* ordered Ba0.25Sr0.75Po (No. 221): PBEsol+D3 mean electron mass 0.27 electron masses
* Y3RuAu2 (No. 123), (110) surface plane, 9.8 Å thick layer: DFT-r2SCAN work function 3.43 eV
* tetragonal Cu3AsS4, Ga on the Cu site (site 1 of 2), substitution level 1/12: DFT-HSE06 (remark: doubtful: the run may have ended in a false, metastable or unconverged electronic or spin state) substitution energy 0.42 eV
* w-aluminum nitride, Cr on the Al site, substitution level 1/36: r2SCAN+rVV10 substitution energy 3.54 eV
* La7Bi2SbN2 (No. 139), neutral O interstitial, 24 atoms per supercell: r2SCAN+D4 density of states within about 0.4 eV of the Fermi level 0.633 states/eV per atom
* scheelite lutetium orthovanadate, Ti on the Lu site, substitution level 1/4: BEEF-vdW net spin moment of the cell 0.979 μB, largest spin moment on one atom 0.729 μB
* Zr3CoNi2Al3, (10-10) film, about 12 Å thick (on the ordered crystal's own axes), with Pt for the outermost Ni: optB88-vdW work function 3.56 eV
* Bi3AsSe3 (P21/m), (010) surface, 8.4 Å film: MACE-MPA-0+D3(BJ) (machine-learned potential) surface energy 0.46 J/m²
* V3Au2 (No. 139), (110) surface plane, 6.5 Å thick layer: DFT-r2SCAN work function 4.68 eV
* Mn2ZnGa (No. 225): PET-OMat-S (machine-learned potential) (remark: without LO-TO splitting) top optical phonon 237 cm⁻¹
* ZrV2Te6 (No. 12): DFT-r2SCAN (remark: doubtful: it includes the strain energy of another functional's geometry) energy of formation -0.62 eV per atom
* WMo2CrN4 (No. 187): DFT-r2SCAN energy of formation -0.44 eV per atom
* Sr2AlO4 (I4/mmm): MS0 density of states within about 0.2 eV of the Fermi level 0.980 states/eV per atom
* Cs2PoAt6 (No. 225): DFT-PBEsol (remark: doubtful) hole mass (harmonic mean over directions) 0.618 m_e
* Li2PbF6 (R3), Ni substituting for Li (site 1 of 2), 1 in 8: DFT-r2SCAN substitution energy 2.68 eV
* Ta7Mo (No. 139), (100) surface plane, 6.9 Å thick layer: DFT-r2SCAN (remark: doubtful) density of states within about 0.2 eV of the Fermi level 1.138 states/eV per atom
* Y3NiGa3Sn2 (No. 189), (10-10) surface plane, 12.4 Å thick layer: DFT-PBEsol density of states within about 0.2 eV of the Fermi level 0.497 states/eV per atom
* Li2IrBr6 (No. 162): SCAN+rVV10 density of states within about 0.4 eV of the Fermi level 0.568 states/eV per atom, spin polarisation near the Fermi level -25.14 %, largest spin moment on one atom 0.459 μB
* CdHg2Zn3S6 (No. 156), neutral native Cd interstitial, 48-atom cell, chemical potentials of the pure elements: r2SCAN+D3(BJ) defect formation energy 0.86 eV
* LaAl (No. 63), Ga on the Al site (10-fold site), substitution level 1/16: PET-OMat-S (machine-learned potential) substitution energy -0.38 eV
* CdHg2S3 (No. 119), neutral native S interstitial, 30-atom cell, chemical potentials of the pure elements: PET-OMat-S (machine-learned potential) defect formation energy 1.25 eV
* Y6PdIn2 (No. 189), neutral B interstitial, 27-atom cell, chemical potentials of the pure elements: DFT-PBEsol defect formation energy 0.19 eV
* Zr5TaZn4 (No. 123), (110) surface plane, 7.1 Å thick layer: DFT-r2SCAN density of states within about 0.2 eV of the Fermi level 1.093 states/eV per atom
* ordered Sr0.5Ca0.5CrO4 (No. 12): DFT-r2SCAN volume 14.4 Å³ per atom